Calculated properties

| Crystal | System | Theory | Remark | Mean nearest-neighbor distance of Ta [Å] | Displacement of Ta from the lattice site [Å] | Mean nearest-neighbor distance of the replaced atom in the undoped host [Å] |
|---|---|---|---|---|---|---|
| 2H-MoS2 (P63/mmc) substitutionally doped with tantalum to 3.7×10²⁰ cm⁻³ (2% of the molybdenum sites) | bulk layered crystal, periodic array of neutral dopants, at the undoped r2SCAN+rVV10 lattice, site symmetry -6m2 | r²SCAN+rVV10 | not checked against measurements | 2.439 | 0.00 | 2.405 |